Simulation summary

compound & case & theory & remark & TS energy shift, covered minus clean surface, gas-referenced [eV] \\
\hline
CH$_{3}$CH$_{2}$OH* → CH$_{3}$CH$_{2}$O* + H* on acac-precovered Mo(110) (2.3 acac/nm²) & 1.75 nm² cell, acac: acetylacetonate & rev-vdW-DF2 & this method missed its lab check on clean surfaces' barriers; the layer has a lower arrangement that the search missed; the barrier may be too high, as the path starts above the reactants' lowest state; the clean surface's cell may differ in width & 0.39 \\
hydrogen loss from adsorbed CH$_{3}$OH (CH$_{3}$OH* → CH$_{2}$OH* + H*) on the Ir(111) slab carrying 1.9 preadsorbed C5H4Me groups per nm² & A = 1.61 nm² & rev-vdW-DF2 & this method missed its lab check on clean surfaces' barriers; it binds differently on the clean surface; the clean surface's cell may differ in width & 0.21 \\
the reaction Rh(EtCp)(cod)* → Rh(EtCp)* + cod* on Rh(211) precovered with 11.2 H per nm² & 1.78 nm² cell, cod: 1,5-cyclooctadiene & optB88-vdW//rev-vdW-DF2 & the same calculation in rev-vdW-DF2 missed its lab check on clean surfaces' barriers; the barrier may be too high, as the path starts above the reactants' lowest state; a lower path, on which other bonds change too, may exist; the clean surface was searched harder than the layer; DFT didn't follow the whole path; the clean surface's value is doubtful; it binds differently on the clean surface & 2.07 \\
the reaction CH3OH* → CH3O* + H* on Ru(10-15) precovered with 1.2 chd per nm² & 1.69 nm² cell, chd: 1,3-cyclohexadiene & rev-vdW-DF2 & this method missed its lab check on clean surfaces' barriers; the clean surface's cell may differ in width & 0.36 \\